Q: What does CCSD(T)//ωB97X-D3(BJ) give for the gas-phase DEA channel B(NH2) + e⁻ → B⁻ + NH2 (remark: not checked against measurements)?
A: The thermochemical threshold energy at 0 K is 5.25 eV.